Simulation summary

Task: estimate the r2SCAN result for an In atom (bonded to 4 O at 2.03 to 2.10 Å) in amorphous InGaZnO₄ with a low mass density of 5.53 g cm⁻³ (pristine, quenched model 6) (remark: such values missed their lab check, which had only other elements; a learned potential made the glass; the sign means little, as η is near 1).
Answer: C_Q(¹¹⁵In) -127 MHz and asymmetry parameter η of the electric field gradient tensor 0.91